Formula, Symmetry, Case, Functional, Remark, Result
scheelite CeNbO₄, -, -, PBEsol, doubtful, density of states within about 0.4 eV of the Fermi level 1.304 states/eV per atom
HfTi₃W₄As₈, "Cm, #8", -, r2SCAN, -, density of states within about 0.4 eV of the Fermi level 0.400 states/eV per atom; energy of mixing from TiWAs2 and HfWAs2 in the Pmc21 structure 5.514 meV/atom
NiGa₅, "I4/mcm, #140", "Co(Ni), sublattice concentration 1/4", PBEsol, doubtful, density of states within about 0.4 eV of the Fermi level 0.309 states/eV per atom
LaPd4Se2, P42/mnm, "Ba substituting for La, 1 in 4", optB86b-vdW, -, density of states within about 0.4 eV of the Fermi level 0.527 states/eV per atom
HfMoN, "P4/nmm, #129", "Zr(Hf), 12.5% Zr-doped", HSE06, -, density of states within about 0.4 eV of the Fermi level 0.297 states/eV per atom
La2InGe, Amm2, "neutral Ge vacancy, 28-atom cell", PBEsol, -, density of states within about 0.4 eV of the Fermi level 1.028 states/eV per atom
Y3Au2Ga, P4/mmm, -, mBEEF, -, density of states within about 0.4 eV of the Fermi level 0.533 states/eV per atom
Hf₂TaNbC₄, "R-3m, #166", "Ta(Nb) (q = 0), periodic cell with 32 atoms", BEEF-vdW, -, density of states within about 0.4 eV of the Fermi level 0.292 states/eV per atom
Y₃Ir₂In₄, "P-6, #174", "Au(Ir) (next to 3 In and 6 Y), 8.33% Au-doped", r2SCAN, -, density of states within about 0.4 eV of the Fermi level 0.522 states/eV per atom
Hf₃Pd₃Zn₂, "P6₃/mcm, #193", "In(Zn), sublattice concentration 1/8", HSE06, "doubtful: the average over energy may be far from the value at the Fermi level itself, and can even change the other way", density of states within about 0.4 eV of the Fermi level 0.492 states/eV per atom
MoMn₂Ga, "P4/mmm, #123", "W(Mo), 25% W-doped", PBEsol, -, density of states within about 0.4 eV of the Fermi level 1.009 states/eV per atom; spin polarisation near the Fermi level -27.13 %; largest spin moment on one atom 0.368 μB
Ti₂Ni₃CuAl₂, "P3m1, #156", -, r2SCAN+rVV10, -, density of states within about 0.4 eV of the Fermi level 0.522 states/eV per atom
CaPtIn₅, "P4/mmm, #123", "Zn(Pt), sublattice concentration 1/4", HSEsol, -, density of states within about 0.4 eV of the Fermi level 0.326 states/eV per atom
ordered Mg₀.₂₅Zn₀.₇₅Pd, "P4/mmm, #123", "V(Mg) (q = 0), periodic cell with 32 atoms", r2SCAN, -, density of states within about 0.4 eV of the Fermi level 0.220 states/eV per atom
W3Ag, Pm-3m, "neutral Ag-on-W antisite, 32-atom cell", LDA, -, density of states within about 0.4 eV of the Fermi level 0.581 states/eV per atom
MgGa₃, "I4/mmm, #139", "Li(Ga) (site 1 of 2), 3.7% Li-doped", optB88-vdW, -, density of states within about 0.4 eV of the Fermi level 0.364 states/eV per atom
NiAl₄, "I4/mmm, #139", "Ni(Al) (q = 0) (13-fold site), periodic cell with 45 atoms", HSE12s, -, density of states within about 0.4 eV of the Fermi level 0.306 states/eV per atom
MgRh₂Si, "Cmcm, #63", "V(Si) (q = 0), periodic cell with 24 atoms", HSE06, -, density of states within about 0.4 eV of the Fermi level 0.393 states/eV per atom
Ta₇VC₈, "P-1, #2", -, r2SCAN, -, density of states within about 0.4 eV of the Fermi level 0.339 states/eV per atom
Co₃IrPt₄Si₄, "I-42m, #121", -, HSE06, -, density of states within about 0.4 eV of the Fermi level 0.372 states/eV per atom
CsCl-type CoSi, -, "Ti(Co), 25% Ti-doped", v2-sregTM, -, density of states within about 0.4 eV of the Fermi level 0.608 states/eV per atom; spin polarisation near the Fermi level -19.53 %; net spin moment of the cell 1.349 μB; largest spin moment on one atom 0.536 μB
Mo2Ir3Pt3, Pm, -, r2SCAN, -, density of states within about 0.4 eV of the Fermi level 0.951 states/eV per atom; energy of mixing from MoIr3 and MoPt3 in the P63/mmc structure 73.63 meV/atom
VTaCSe2, -, "Br substituting for Se (next to 3 Ta) in a sheet, 12.5% Br", PBEsol, -, density of states within about 0.4 eV of the Fermi level 0.290 states/eV per atom
Pt4Zn3Al, C2/m, "Li substituting for Zn (next to 4 Al and 8 Pt), 1 in 12", PBEsol, doubtful, density of states within about 0.4 eV of the Fermi level 0.211 states/eV per atom
Hf₂NbTi₂C₅, "R-3m, #166", "Ti(Nb) (q = 0), periodic cell with 40 atoms", MS-B86bl, -, density of states within about 0.4 eV of the Fermi level 0.198 states/eV per atom
YTiAu₆, "Pmm2, #25", "V(Au) (q = 0) (site 2 of 4), periodic cell with 32 atoms", MS0, -, density of states within about 0.4 eV of the Fermi level 0.470 states/eV per atom
ordered AlP₀.₅As₀.₅, "P-6m2, #187", "S(As), sublattice concentration 1/9", r2SCAN+SOC, doubtful, density of states within about 0.4 eV of the Fermi level 0.088 states/eV per atom
MnCoGe, "P6₃/mmc, #194", "Mg(Co), sublattice concentration 1/12", PBEsol, -, density of states within about 0.4 eV of the Fermi level 0.763 states/eV per atom; spin polarisation near the Fermi level -12.12 %; largest spin moment on one atom 2.586 μB
Ag₅Cu₄, "R3, #146", "Au(Ag) (site 1 of 3), 20% Au-doped", r2SCAN, -, density of states within about 0.4 eV of the Fermi level 0.272 states/eV per atom
MgIn₃Ga₂O₈, "Imm2, #44", -, r2SCAN, -, density of states within about 0.4 eV of the Fermi level 0.093 states/eV per atom; energy of mixing from MgGa5O8 and MgIn5O8 in the F-43m structure 18.26 meV/atom
Ir₇Cu, "Fm-3m, #225", "Li(Cu), sublattice concentration 1/4", PBEsol, -, density of states within about 0.4 eV of the Fermi level 1.062 states/eV per atom
HfPdSn, P63mc, "neutral Pd vacancy, 36-atom cell", r2SCAN, -, density of states within about 0.4 eV of the Fermi level 0.233 states/eV per atom